At the HSE06-D3(BJ)//r²SCAN+rVV10 with a CCSD(T) cluster correction level, the reaction O-H* + AlH3(NEtMe2) → O-AlH2(NEtMe2)* + H2 (first ligand exchange) on α-cristobalite SiO$_2$(101) with a single-silanol surface concentration of 4.9 × 10¹⁴ cm⁻² (1.63 nm² cell) (remark: not checked against measurements) shows a ΔE$_{ads}$ of the pre-reaction complex (negative when bound) of -0.91 eV, an overall reaction energy ΔE (isolated reactants → isolated products) of -2.26 eV, a reaction energy from isolated reactants to adsorbed products (before desorption) of -2.35 eV and a desorption energy of the gas-phase product of 0.09 eV.
At the HSE06 (partly with r²SCAN force constants) + T-matrix and Boltzmann transport level, an As$_{\mathrm{O}}$ center in ZnInGaO$_4$ in R3m (ordered model, (1 Ga + 3 Zn)-coordinated O site, charge -1, no free-carrier scattering, 1e20 defects/cm³, averaged over directions) (remark: the same calculation in r2SCAN missed its lab check on dopants that give free carriers; the change in the bonds probably reaches beyond the atoms calculated; the real, disordered material conducts heat much less well) shows a lattice thermal conductivity κ$_L$ at 300 K in the mass-only approximation for defect scattering of 22.9 W/m-K.